First-principles data

| formula | space group | system | functional | result |
|---|---|---|---|---|
| MgLaSn | P4/nmm, No. 129 | - | HSE06 | calculated E_g 0.00 eV |
| Ca₃Zn₂Ga | P3̄m1, No. 164 | - | BEEF-vdW | near-Fermi-level density of states (DOS, window half-width ≈ 0.4 eV) 0.571 states/eV per atom |
| Y2Cu2O5 | C2/m | (100) surface, 11.5 Å film | GGA-PBEsol | calculated E_g 0.00 eV |
| (010) K₂CuNbSe₄ surface | Fddd, No. 70 | 16.7 Å film | GGA-PBEsol | ionization energy 4.63 eV |
| CoGa₂ | I4/mmm, No. 139 | - | GGA-PBEsol | lowest optical phonon frequency at Γ (imaginary shown as negative) 110.5 cm-1 |
| TaPtAl | F4̄3m, No. 216 | neutral platinum-on-tantalum antisite defect (PtTa), 24-atom cell, from the pure elements | MACE-MPA-0 (machine-learned potential) | E_form 0.23 eV |
| Ba₂Zn₄In₃Sn | P4̄m2, No. 115 | substitutional lithium on the zinc site (LiZn) (site 2 of 3), 1 in 16 | HSE06 | near-Fermi-level density of states (DOS, window half-width ≈ 0.4 eV) 0.370 states/eV per atom |
| (100) BaRuIrAs₂ surface | I4̄m2, No. 119 | 6.1 Å film | HISS | calculated E_g 0.00 eV |